Calculated properties

Compound & Space group & Functional & Result \\
\hline
ErMn6Sn6 & P6/mmm & r²SCAN & nearest neighbours (Mn–Sn) 2.77 Å; nearest neighbours (Er–Sn) 3.06 Å \\
RbKTcBr$_6$ & P$\bar{3}$1c & r2SCAN+rVV10 & nearest neighbours (Tc–Br) 2.52 Å; nearest neighbours (K–Br) 3.27 Å; nearest neighbours (Rb–Br) 3.37 Å \\
LiBaGaF$_6$ & P312 & r²SCAN & nearest neighbours (Ga–F) 1.90 Å; nearest neighbours (Li–F) 2.02 Å; nearest neighbours (Ba–F) 2.61 Å \\
Cu$_6$CoF$_{12}$ & P$\bar{1}$ & r2SCAN+U & nearest neighbours (Cu–F) 1.90 Å; nearest neighbours (Co–F) 1.99 Å \\